Crystal & Space group & System & Method & Remark & Result \\
\hline
L10 FeNi & - & Pd on the Fe site, doped with 12.5% palladium & GGA-PBEsol & - & lattice constant a 2.496 Å; lattice constant c 3.547 Å; mean distance from the doped site to its 12 nearest neighbours 2.530 Å; change in volume per atom 2.521 % \\
AgScP₂Se₆ & P3̄1c & two-dimensional crystal, number of layers: 1 & TASK & - & electron affinity 3.53 eV \\
aluminum antimonide (AlSb) & P4₂/mnm & (100) face, thickness t = 7.5 Å & optPBE-vdW & doubtful: it includes the strain energy of another functional's geometry & surface energy 0.28 J/m2 \\
MnMoNbTa & P4mm & - & MS0 & - & density of states within about 0.2 eV of the Fermi level 0.741 states/eV per atom; mean Fermi velocity 4.595 10⁵ m/s \\
Ga₃Pd₂Ca & P6/mmm & Y on the Ca site, 1/6 substitution & r2SCAN+SOC & doubtful: it includes the strain energy of another functional's geometry & substitution energy -0.64 eV \\
Pd₅Pt & C2/m & (010) face, thickness t = 8.2 Å & r2SCAN+SOC & doubtful: it includes the strain energy of another functional's geometry & surface energy 1.80 J/m2 \\
Al₃GaInP₅ & Imm2 & (100) face, thickness t = 5.9 Å & GGA-PBEsol & - & ionization potential 5.45 eV \\
NiIrSe₄ & C2/m & Te on the Se site (next to 2 Ir and 1 Ni), 1/24 substitution & r2SCAN+D3(BJ) & - & lattice constant a 11.87 Å; lattice constant b 3.638 Å; lattice constant c 6.287 Å; mean distance from the doped site to its 3 nearest neighbours 2.570 Å; change in volume per atom 1.260 % \\